Calculated properties

crystal & symmetry & method & result \\
\hline
Cu16Mg8Sn7MoTe32 & I-42m & r2SCAN+rVV10 & calculated density 5.50 g/cc; cohesion energy 3.32 eV atom⁻¹ \\
Cs2CaCl4 & I4/mmm & r²SCAN & calculated density 2.97 g/cc; decomposition energy ΔEd (compound minus competing phases) 0 meV per atom; cohesion energy 3.76 eV atom⁻¹ \\
CuCrTeO6 & P42nm & r2SCAN+U & calculated density 6.06 g/cc; decomposition energy ΔEd (compound minus competing phases) 5 meV per atom; electronic DOS g(EF) 0.22 per eV per atom \\
CaFe(CO3)2 & P-1 & r2SCAN+U & calculated density 3.27 g/cc; decomposition energy ΔEd (compound minus competing phases) 1 meV per atom \\